{"compound": "Zr6RhSb2", "space_group": "P31m", "system": "neutral Rh-on-Sb antisite, 27-atom cell", "method": "hybrid DFT (HSE06)", "density of electronic states g(E) within roughly 0.4 eV on either side of the Fermi level [states/eV per atom]": 0.624}
{"compound": "FeHfGe", "space_group": "P4/nmm", "system": "(001) face, film thickness 12.4 Å", "method": "DFT (r2SCAN)", "surface energy [J/m^2]": 1.12}
{"compound": "Pt2CoO6", "system": "slab cut parallel to the (10-10) plane, thickness ≈ 13 Å, indices referred to the ordered cell, S substituted for the outermost O", "method": "HSE03", "maximum local spin moment [μB]": 3.088}
{"compound": "SrMnTeO6", "space_group": "P312", "system": "neutral O vacancy, 27-atom cell, from the pure elements", "method": "hybrid DFT (HSE06)", "remark": "doubtful: it includes the strain energy of another functional's geometry", "energy of formation [eV]": 3.15}